First-principles data

* hydroxylated wurtzite ZnO(10-10) slab with surface densities of 3.0 terminal OH, 3.0 bridging OH and 3.0 H2O per nm², surface O atom (bonded to H and Zn, and to Sn of the adsorbate; donating an H bond to O; 0.1 Å below the adsorbate-free surface's top heavy atom; one of 2 alike) beside the adsorbed product of the step O-H* + Sn(NMe2)4 → O-Sn(NMe2)3* + HNMe2, surface coverage 0.75 nm⁻²: r²SCAN+rVV10 (remark: the product may have lower forms) bond length O-H 1.01 Å, bond length O-Zn 1.97 Å, bond length O-Sn (to the adsorbate) 2.04 Å, hydrogen-bond length from H to its acceptor (donated to O) 1.62 Å